Al3 Au1 La1 (I4mm, No. 107) / revPBE / average DOS within approximately ±0.4 eV of the Fermi level 0.291 states/eV per atom
Co2NiSi6 (I4/mmm), (100) surface, 5.7 Å film / PBE / average nearest-neighbor distance ⟨d<sub>NN</sub>⟩ 2.304 Å / film thickness (nucleus to nucleus) 3.812 Å / minimum nearest-neighbour distance 2.284 Å
C2 Si1 W1 (R3m, No. 160), (11-20) face, 7.8 Å thick film / PBEsol (remark: doubtful: it includes the strain energy of another functional's geometry) / γ<sub>surf</sub> 2.19 J m⁻²
In2 Se1 Te1 (R3m, No. 160), nanosheet, layer count 2 / PBE+D4 (remark: doubtful) / VBM depth below vacuum 5.06 eV